Computed values

Calculations on the aqueous cleavage of the Si-O bond of Si-OH at a corner of the cage Si4O6, whose other corners bear H (a cluster model of SiO2) by water (helped by H3PO4) (3 further explicit waters, etchant at 1 mol/L, associative path) with PBE0-D3(BJ)/SMD//B3LYP-D4 (remark: this method missed its lab check; a structure keeps a stray imaginary mode) yield a ΔG(separated reactants → adduct Int2) at 25 °C of 52.4 kJ/mol.